According to PBE0, K2CN2 (dipotassium cyanamide) [C2/m] has a heat of formation of -0.5 eV/atom.